Relaxed structures from a DFT study of Co on Al's site at the threading screw (c-type) dislocation in AlN (P63mc)

They can include metastable forms and reference structures, such as a clean host or a free molecule. Learned potentials proposed many of the starting structures, and made any amorphous part.

The defect in the dipole's cell (Al335CoN336, charge +1, net moment 3 μB), relaxed in r2SCAN:
672
Lattice="17.0646 -18.8737 2.4891 20.2065 18.8737 -2.4891 0 0 9.9566" pbc="T T T"
N 26.642 11.682 -1.419
N 17.371 11.683 -1.338
N 15.823 14.36 -1.342
N 20.455 11.696 -1.211
N 23.55 11.694 -1.238
N 18.898 14.412 -1.114
N 21.999 14.406 -1.059
Al 14.233 9.884 -1.022
Al 26.671 9.882 -0.872
Al 15.804 7.22 -0.822
Al 17.351 9.887 -0.769
Al 15.792 12.555 -0.84
N 20.436 17.114 -0.814
Al 25.119 7.191 -0.738
Al 20.453 9.89 -0.656
Al 23.562 9.89 -0.69
Al 25.117 12.581 -0.679
Al 17.352 4.503 -0.551
Al 18.902 7.191 -0.645
Al 22.01 7.192 -0.615
Al 18.897 12.589 -0.633
Al 22.006 12.587 -0.58
Al 20.458 4.498 -0.456
Al 23.573 4.499 -0.503
Al 17.332 15.284 -0.536
Al 20.447 15.282 -0.404
Al 18.911 1.809 -0.221
Al 22.023 1.809 -0.204
N 4.906 4.511 -0.112
N 31.04 1.785 -0.018
Al 23.538 -0.873 0.147
Al 1.784 0.888 0.076
Al 4.887 0.887 0.082
Al 35.927 0.883 0.113
N 7.976 4.617 0.095
Al 14.128 -0.924 0.203
Al 7.933 0.932 0.246
Al 32.705 0.918 0.219
N 9.331 2.075 0.169
N 32.792 4.485 0.198
Al 26.579 -0.86 0.345
N 9.597 7.209 0.405
Al 15.774 -3.58 0.499
Al 6.448 3.599 0.477
N 11.068 -4.5 0.6
Al 25.092 -3.583 0.564
N 11.158 4.503 0.589
N 11.155 9.894 0.552
N 29.781 -4.511 0.692
Co 29.713 -1.416 0.707
Al 11.062 1.5 0.671
N 29.687 4.492 0.683
Al 12.67 -3.528 0.825
Al 7.976 6.35 0.809
N 12.71 7.203 0.763
Al 26.615 -6.323 0.914
Al 31.277 3.511 0.89
Al 9.444 3.771 0.88
N 28.186 7.191 0.886
N 14.26 9.896 0.88
Al 28.124 -3.707 1.013
N 12.875 1.958 1.041
N 26.633 9.877 1.028
N 7.975 -4.484 1.053
N 31.479 -1.863 1.079
N 26.626 4.483 1.149
N 14.285 4.551 1.1
N 15.82 7.208 1.079
N 17.363 9.898 1.13
N 15.809 12.597 1.056
Al 11.132 -6.283 1.179
N 9.558 -1.736 1.218
Al 11.117 6.301 1.169
N 25.086 7.186 1.159
N 20.452 9.896 1.245
N 23.543 9.896 1.211
N 25.089 12.598 1.224
Al 9.573 -8.989 1.32
Al 29.74 -6.311 1.28
N 4.896 -4.473 1.341
N 17.352 4.471 1.349
Al 29.776 6.283 1.281
N 18.905 7.181 1.256
N 21.999 7.183 1.287
Al 12.673 8.993 1.321
N 18.904 12.61 1.267
N 21.996 12.604 1.32
N 28.171 1.746 1.374
N 20.451 4.471 1.446
N 23.55 4.473 1.399
N 17.35 15.321 1.357
Al 8.016 -6.298 1.55
Al 9.564 -3.617 1.509
N 6.422 -1.772 1.522
Al 28.222 8.985 1.469
Al 14.228 11.68 1.471
N 20.446 15.308 1.494
Al 31.3 -3.651 1.59
N 34.384 -1.732 1.597
N 15.777 1.747 1.584
N 25.088 1.767 1.605
Al 28.208 3.64 1.631
Al 12.706 3.678 1.56
Al 14.238 6.341 1.577
Al 15.79 9.001 1.621
N 3.339 -1.765 1.659
N 18.892 1.767 1.681
N 22.002 1.768 1.699
Al 26.662 6.304 1.651
Al 25.106 8.986 1.722
Al 17.344 11.684 1.74
Al 26.652 11.655 1.664
Al 15.783 14.373 1.718
Al 17.338 6.294 1.816
Al 18.896 8.987 1.799
Al 22.002 8.99 1.836
Al 23.554 11.686 1.839
Al 6.465 -3.606 1.911
Al 15.777 3.605 1.919
Al 20.448 6.292 1.919
Al 23.556 6.296 1.872
Al 20.447 11.688 1.865
N 17.316 -0.931 2
N 20.445 -0.923 1.999
N 1.782 0.93 1.977
N 4.89 0.934 1.988
N 35.926 0.939 2.01
Al 25.111 3.612 1.987
Al 18.886 14.385 1.961
Al 21.998 14.382 2.018
Al 3.353 -3.596 2.067
N 14.105 -0.976 2.124
N 23.565 -0.926 2.052
Al 29.437 0.661 2.099
N 7.938 0.944 2.11
N 32.717 1.018 2.138
Al 18.889 3.6 2.083
Al 22 3.602 2.105
Al 7.878 -0.883 2.219
N 26.654 -0.931 2.226
Al 32.818 -0.879 2.241
Al 10.67 -0.719 2.2
Al 14.142 0.945 2.19
N 18.854 -14.376 2.324
N 18.882 -3.609 2.271
N 22 -3.606 2.299
Al 4.886 -0.907 2.328
Al 17.324 0.909 2.344
Al 26.557 0.91 2.323
Al 20.437 17.073 2.262
N 15.722 -14.381 2.412
N 15.759 -3.618 2.394
Al 1.79 -0.904 2.362
Al 35.95 -0.901 2.355
Al 20.44 0.911 2.385
Al 23.54 0.917 2.391
N 10.969 0.998 2.43
N 6.467 3.625 2.383
N 17.305 -11.69 2.509
N 20.421 -11.676 2.484
N 18.872 -8.988 2.522
N 17.321 -6.299 2.497
N 20.435 -6.291 2.45
N 25.116 -3.606 2.467
N 23.521 -11.64 2.607
N 15.761 -9.005 2.631
N 21.982 -8.971 2.56
N 23.553 -6.291 2.556
N 29.757 -1.084 2.558
N 14.185 -11.687 2.686
N 25.104 -8.984 2.746
N 14.209 -6.339 2.692
N 12.641 -3.681 2.73
Al 15.749 -1.768 2.734
Al 18.88 -1.78 2.677
Al 21.995 -1.778 2.705
Al 3.343 1.785 2.665
N 9.55 3.699 2.74
N 8.022 6.33 2.709
Al 20.412 -15.292 2.848
N 26.658 -6.302 2.815
Al 25.1 -1.775 2.845
Al 6.427 1.789 2.769
Al 34.386 1.788 2.762
N 31.271 3.681 2.79
Al 17.303 -15.294 2.863
N 12.639 -8.993 2.884
Al 20.435 -4.475 2.927
N 28.196 -3.641 2.896
Al 14.189 -15.299 3.025
Al 18.87 -12.596 3.028
N 11.068 -11.683 2.994
Al 17.333 -4.479 2.973
Al 23.539 -4.475 3.026
Al 9.489 1.852 3.043
Al 4.902 4.489 2.963
Al 15.764 -12.598 3.126
Al 21.967 -12.584 3.078
Al 17.33 -9.899 3.143
Al 20.426 -9.885 3.11
Al 18.883 -7.183 3.076
Al 21.979 -7.173 3.11
N 11.084 -6.301 3.08
N 11.158 6.279 3.07
Al 23.515 -9.866 3.229
N 9.532 -8.989 3.218
Al 15.79 -7.206 3.195
N 29.779 -6.283 3.179
Al 14.245 -4.537 3.178
Al 28.21 -1.814 3.2
Al 7.973 4.524 3.226
Al 32.881 4.536 3.244
N 29.736 6.307 3.182
N 12.709 8.974 3.222
Al 14.225 -9.895 3.322
Al 25.076 -7.189 3.295
Al 26.609 -4.506 3.323
Al 12.729 -1.957 3.316
Al 31.379 1.956 3.348
Al 12.658 -12.596 3.371
N 9.422 -3.723 3.379
N 28.191 8.992 3.369
N 14.266 11.672 3.37
Al 26.632 -9.878 3.482
Al 12.679 -7.201 3.476
N 7.955 -6.328 3.45
N 31.319 -3.548 3.485
N 12.674 3.525 3.458
N 28.1 3.721 3.49
N 14.252 6.273 3.472
Al 9.564 7.192 3.476
N 15.811 8.976 3.519
Al 11.121 -9.895 3.621
Al 28.186 -7.191 3.6
N 26.615 6.324 3.552
N 25.083 8.993 3.622
Al 11.122 9.884 3.632
N 17.37 11.676 3.637
N 26.633 11.673 3.565
N 15.839 14.363 3.606
Al 11.101 -4.51 3.665
Al 11.074 4.495 3.686
N 17.354 6.268 3.715
N 18.909 8.975 3.699
N 21.999 8.984 3.737
N 23.547 11.7 3.74
Al 9.567 -7.205 3.836
Al 29.728 -4.51 3.773
N 6.424 -3.574 3.82
N 10.964 -1.375 3.797
N 29.636 1.263 3.773
N 15.793 3.563 3.81
Al 29.765 4.533 3.764
N 20.451 6.272 3.818
N 23.541 6.278 3.774
N 20.455 11.693 3.767
N 25.087 3.578 3.894
Al 12.663 7.187 3.852
N 18.905 14.401 3.863
N 22.003 14.408 3.92
N 3.334 -3.569 3.967
N 18.896 3.572 3.982
N 21.995 3.573 4.005
Al 28.219 7.21 3.957
Al 14.228 9.877 3.959
N 7.9 -0.867 4.066
N 32.806 -0.833 4.133
N 14.136 0.867 4.106
Al 26.662 9.881 4.111
Al 15.796 12.558 4.127
Al 7.965 -4.591 4.168
Al 9.285 -2.052 4.203
Al 31.198 -1.805 4.239
N 4.873 -0.874 4.228
N 35.946 -0.869 4.249
N 17.322 0.877 4.237
N 26.572 0.879 4.176
Al 27.997 2.031 4.244
Al 14.202 4.486 4.153
Al 15.78 7.188 4.156
Al 25.096 7.218 4.243
Al 17.344 9.878 4.207
N 20.448 17.111 4.164
N 1.784 -0.875 4.262
N 20.443 0.882 4.284
N 23.543 0.884 4.292
Al 12.473 1.768 4.265
Al 26.624 4.589 4.262
Al 18.89 7.186 4.332
Al 20.448 9.888 4.323
Al 23.553 9.899 4.289
Al 18.897 12.581 4.345
Al 25.115 12.586 4.3
Al 4.897 -4.499 4.419
Al 17.321 4.492 4.424
Al 21.998 7.195 4.364
Al 22.004 12.589 4.399
Al 17.343 15.266 4.441
Al 20.44 4.497 4.522
Al 23.548 4.506 4.476
N 15.817 -1.823 4.63
N 18.911 -1.807 4.576
N 22.034 -1.803 4.605
Al 34.365 -1.798 4.646
N 3.371 1.812 4.566
Al 15.717 1.802 4.604
Al 20.452 15.279 4.573
N 20.418 -15.258 4.749
Al 3.339 -1.804 4.743
Al 6.426 -1.805 4.658
N 25.192 -1.797 4.747
N 6.51 1.812 4.671
Al 25.084 1.824 4.737
N 34.445 1.834 4.655
N 17.301 -15.257 4.763
N 20.457 -4.492 4.829
Al 18.873 1.807 4.75
Al 21.989 1.812 4.782
N 14.181 -15.244 4.92
N 18.873 -12.575 4.928
N 17.342 -4.504 4.873
N 23.585 -4.487 4.93
N 9.693 1.859 4.901
N 4.933 4.502 4.867
N 15.756 -12.572 5.026
N 21.984 -12.565 4.98
N 17.329 -9.894 5.043
N 20.438 -9.878 5.012
N 18.891 -7.191 4.977
N 22.005 -7.179 5.012
N 23.546 -9.867 5.129
N 15.792 -7.226 5.094
N 14.272 -4.612 5.075
N 12.917 -2.071 5.149
Al 17.359 -0.882 5.072
Al 20.459 -0.881 5.075
Al 23.578 -0.873 5.126
Al 1.813 0.889 5.055
Al 4.928 0.884 5.072
Al 35.992 0.89 5.086
N 8.055 4.518 5.117
N 32.895 4.61 5.142
Al 17.3 -17.086 5.163
N 14.208 -9.879 5.221
N 25.119 -7.189 5.193
N 26.7 -4.493 5.216
N 28.464 -1.742 5.17
Al 14.314 -0.928 5.228
Al 8.123 0.926 5.176
N 31.563 2.079 5.174
N 12.644 -12.541 5.262
Al 18.898 -3.576 5.35
Al 26.745 -0.864 5.282
Al 32.966 0.933 5.268
Al 18.867 -14.392 5.401
N 26.668 -9.885 5.381
N 12.651 -7.203 5.379
Al 22.003 -3.574 5.377
N 9.61 7.196 5.374
Al 15.764 -14.389 5.491
N 11.091 -9.884 5.521
N 28.232 -7.199 5.498
Al 20.439 -6.273 5.529
Al 15.799 -3.595 5.46
Al 6.474 3.582 5.472
N 11.157 9.884 5.531
Al 17.329 -11.695 5.587
Al 20.424 -11.685 5.561
Al 18.884 -8.984 5.599
Al 21.978 -8.972 5.641
Al 17.344 -6.285 5.571
Al 23.543 -6.273 5.636
N 11.09 -4.498 5.565
Al 25.109 -3.57 5.559
Al 11.185 -1.497 5.649
Al 29.9 1.405 5.62
N 11.18 4.5 5.58
Al 23.512 -11.667 5.694
Al 15.795 -9.002 5.711
N 9.537 -7.197 5.737
N 29.807 -4.517 5.665
N 29.749 4.521 5.657
N 12.707 7.19 5.749
Al 14.23 -11.675 5.759
Al 25.083 -8.983 5.823
Al 14.27 -6.346 5.785
Al 9.578 3.528 5.803
Al 8.016 6.294 5.78
Al 26.643 -6.289 5.888
Al 12.802 -3.768 5.859
Al 28.218 -3.566 5.918
Al 31.439 3.754 5.936
N 28.191 7.208 5.859
N 14.261 9.882 5.858
Al 12.679 -8.991 5.962
N 9.372 -1.955 6.016
N 14.273 4.484 6.036
N 26.644 9.901 6.01
N 15.834 12.555 6.028
Al 11.126 -11.671 6.078
Al 11.13 -6.297 6.144
N 7.963 -4.547 6.073
N 28.122 1.936 6.075
N 15.814 7.187 6.051
N 25.089 7.204 6.144
N 17.368 9.879 6.106
N 31.339 -1.823 6.169
N 12.69 1.737 6.202
N 26.636 4.536 6.163
Al 11.114 6.282 6.16
N 18.908 7.177 6.233
N 20.455 9.893 6.224
N 23.546 9.904 6.19
N 18.912 12.6 6.247
N 25.101 12.61 6.2
Al 9.574 -8.987 6.295
Al 29.739 -6.304 6.267
N 4.895 -4.466 6.319
N 17.353 4.474 6.327
Al 29.784 6.312 6.254
N 22.002 7.184 6.265
Al 12.675 8.983 6.301
N 22.004 12.607 6.299
N 17.366 15.303 6.348
N 20.458 4.471 6.423
N 23.559 4.471 6.377
Al 28.229 9.001 6.448
Al 14.236 11.667 6.442
Al 9.541 -3.675 6.535
Al 31.321 -3.662 6.54
N 34.414 -1.77 6.545
N 15.827 1.774 6.509
Al 12.684 3.618 6.491
Al 14.233 6.297 6.531
N 20.459 15.307 6.473
Al 8.01 -6.336 6.552
N 3.355 -1.761 6.645
N 6.47 -1.742 6.555
N 25.158 1.755 6.634
Al 28.227 3.669 6.6
Al 26.668 6.336 6.649
Al 15.789 8.986 6.594
Al 26.675 11.69 6.642
Al 29.815 -1.029 6.732
N 18.911 1.77 6.652
N 22.024 1.769 6.683
Al 25.112 9.004 6.704
Al 17.357 11.66 6.719
Al 15.828 14.303 6.714
Al 17.34 6.293 6.794
Al 23.562 6.298 6.85
Al 18.901 8.981 6.777
Al 22.007 8.991 6.815
Al 20.456 11.685 6.844
Al 23.564 11.694 6.817
Al 6.471 -3.6 6.89
Al 15.784 3.609 6.896
Al 20.452 6.291 6.897
Al 18.903 14.378 6.941
Al 3.357 -3.593 7.05
N 17.358 -0.929 6.978
N 20.465 -0.922 6.976
N 23.585 -0.923 7.021
N 1.808 0.93 6.957
N 4.934 0.936 6.967
N 35.968 0.934 6.989
Al 25.13 3.615 6.969
Al 22.012 14.384 6.996
N 17.322 -17.057 7.062
N 14.309 -0.941 7.094
N 32.918 0.919 7.129
N 8.145 0.981 7.096
Al 18.897 3.602 7.058
Al 22.011 3.603 7.087
Al 8.104 -0.941 7.163
N 26.76 -0.946 7.186
Al 32.892 -0.916 7.194
Al 11.58 0.718 7.182
Al 14.371 0.885 7.203
Al 20.454 17.074 7.24
N 18.875 -14.373 7.302
N 18.896 -3.609 7.251
N 22.011 -3.606 7.277
Al 1.803 -0.904 7.342
Al 4.922 -0.904 7.311
Al 35.963 -0.906 7.327
N 29.937 0.697 7.316
Al 17.363 0.912 7.318
Al 26.794 0.978 7.265
N 15.76 -14.362 7.391
N 20.443 -6.293 7.429
N 15.782 -3.62 7.367
N 11.277 -0.999 7.411
Al 20.461 0.913 7.362
Al 23.583 0.919 7.366
N 6.488 3.622 7.367
N 17.321 -11.682 7.488
N 20.435 -11.68 7.463
N 18.881 -8.988 7.501
N 21.992 -8.981 7.54
N 17.331 -6.301 7.472
N 23.558 -6.291 7.536
N 25.127 -3.6 7.455
N 23.546 -11.672 7.591
N 15.773 -8.992 7.611
Al 3.367 1.785 7.64
N 14.216 -11.646 7.661
N 25.107 -8.994 7.721
N 14.226 -6.324 7.686
N 12.698 -3.696 7.719
Al 18.904 -1.779 7.659
Al 22.01 -1.776 7.68
Al 6.498 1.771 7.705
N 9.607 3.683 7.708
N 8.035 6.34 7.671
Al 17.327 -15.29 7.843
Al 20.431 -15.293 7.826
N 26.662 -6.323 7.78
N 28.219 -3.658 7.814
Al 15.82 -1.785 7.755
Al 25.117 -1.753 7.788
Al 34.428 1.774 7.778
N 31.303 3.595 7.795
N 12.646 -8.979 7.863
Al 17.346 -4.483 7.949
Al 20.445 -4.476 7.906
Al 4.913 4.481 7.945
Al 14.23 -15.272 7.991
Al 18.881 -12.594 8.007
N 11.089 -11.658 7.981
N 11.089 -6.275 8.045
Al 23.545 -4.474 8.008
Al 12.758 -1.85 8.026
Al 31.302 1.715 8.034
Al 15.78 -12.584 8.103
Al 21.979 -12.593 8.06
Al 17.338 -9.894 8.123
Al 20.432 -9.888 8.089
Al 18.89 -7.184 8.055
Al 21.985 -7.178 8.089
N 11.162 6.301 8.061
Al 23.526 -9.885 8.206
N 9.538 -8.967 8.197
Al 15.802 -7.199 8.182
N 29.776 -6.299 8.167
Al 14.274 -4.521 8.206
Al 8.001 4.537 8.155
N 29.737 6.258 8.154
N 12.712 8.987 8.2
Al 14.238 -9.872 8.303
Al 25.078 -7.2 8.269
Al 26.622 -4.532 8.267
Al 9.519 1.958 8.293
Al 32.884 4.476 8.263
N 28.197 8.974 8.348
N 14.268 11.675 8.342
Al 12.704 -12.532 8.361
N 7.995 -6.269 8.447
N 31.404 -3.702 8.426
N 9.573 -3.522 8.434
Al 28.036 -1.923 8.367
N 12.826 3.724 8.361
N 14.293 6.329 8.433
Al 26.634 -9.892 8.458
Al 12.683 -7.187 8.45
N 28.212 3.486 8.512
N 26.652 6.267 8.544
Al 9.565 7.196 8.459
N 15.823 8.995 8.495
Al 11.126 -9.874 8.603
Al 28.185 -7.202 8.582
N 29.814 -1.323 8.643
Al 11.146 4.51 8.646
N 25.097 8.979 8.601
Al 11.121 9.882 8.61
Al 11.173 -4.492 8.663
Al 29.748 -4.518 8.745
Al 29.808 4.472 8.746
N 17.367 6.278 8.697
N 23.553 6.27 8.749
N 18.914 8.979 8.678
N 22.004 8.982 8.715
Al 9.584 -7.183 8.827
N 6.454 -3.558 8.782
N 11.285 1.376 8.777
N 15.825 3.577 8.806
N 20.461 6.273 8.797
Al 12.68 7.203 8.818
N 3.352 -3.567 8.948
N 25.11 3.565 8.861
Al 28.234 7.187 8.946
N 18.917 3.573 8.958
N 22.013 3.573 8.985
Al 8.044 -4.483 9.127
N 8.11 -0.862 9.078
N 32.903 -0.88 9.075
N 14.351 0.869 9.051
Al 31.469 -2 9.16
Al 9.77 -1.765 9.238
N 1.802 -0.876 9.241
N 4.925 -0.872 9.204
N 35.966 -0.873 9.227
N 17.378 0.878 9.218
N 26.765 0.874 9.183
Al 12.964 2.053 9.185
Al 26.693 4.489 9.218
Al 14.284 4.592 9.152
N 20.471 0.882 9.261
N 23.589 0.88 9.26
Al 4.926 -4.487 9.394
Al 28.364 1.81 9.446
N 3.337 1.813 9.54
Al 6.528 -1.798 9.575
N 18.884 -1.806 9.56
N 22.006 -1.804 9.581
Al 34.412 -1.802 9.649
N 6.431 1.828 9.601
Al 15.823 1.809 9.645
N 17.312 -15.259 9.744
N 20.43 -15.258 9.726
Al 3.371 -1.8 9.713
N 15.742 -1.808 9.657
N 25.109 -1.801 9.69
Al 25.166 1.815 9.656
N 34.319 1.799 9.682
N 20.443 -4.492 9.807
N 14.195 -15.264 9.895
N 18.873 -12.574 9.907
N 17.317 -4.498 9.852
N 23.564 -4.494 9.908
N 12.56 -1.857 9.883
N 15.755 -12.574 10.004
N 21.988 -12.571 9.96
N 17.32 -9.887 10.023
N 20.434 -9.879 9.99
N 18.879 -7.188 9.957
N 21.995 -7.182 9.989
Al 17.318 -17.09 10.146
N 23.541 -9.873 10.104
N 15.765 -7.2 10.08
N 14.194 -4.516 10.097
Al 17.322 -0.88 10.061
Al 20.439 -0.881 10.055
N 14.201 -9.885 10.204
N 25.1 -7.21 10.168
N 26.649 -4.569 10.168
N 27.993 -2.011 10.207
N 12.645 -12.582 10.262
N 12.636 -7.199 10.349
Al 18.882 -3.576 10.328
Al 18.873 -14.393 10.379
N 26.665 -9.885 10.36
Al 21.989 -3.575 10.355
Al 15.766 -14.393 10.465
Al 20.425 -11.687 10.539
N 11.088 -9.896 10.502
N 28.222 -7.204 10.483
Al 20.431 -6.274 10.507
Al 17.325 -11.692 10.565
Al 18.879 -8.982 10.578
Al 21.975 -8.974 10.616
Al 17.331 -6.279 10.554
Al 23.533 -6.279 10.611
Al 14.226 -11.687 10.745
Al 23.517 -11.67 10.664
Al 15.782 -8.991 10.691
N 9.54 -7.194 10.724
Al 25.075 -8.993 10.801
Al 14.229 -6.295 10.758
Al 12.674 -8.988 10.941
Al 11.121 -11.692 11.054
N 17.276 -17.065 12.047
